First-principles data

We ran transition-state theory on ωB97M-V//r2SCAN+rVV10 on the reaction O-H* + O-ZrCl3* → (O)2ZrCl2* + HCl (later ligand exchange; following O-H* + ZrCl4 → O-ZrCl3* + HCl; the grafted Zr is bonded to one O and one OH of the surface) on α-cristobalite SiO2(101) with 4.9 single silanols per nm² (1.63 nm² cell) (remark: r2SCAN+rVV10 missed its lab check on barriers) and found that its log10 k (k in s⁻¹) at 100 °C is 4.1, its log10 k (k in s⁻¹) at 200 °C is 5.9, its log10 k (k in s⁻¹) at 300 °C is 7.2 and its log10 k (k in s⁻¹) at 400 °C is 8.1.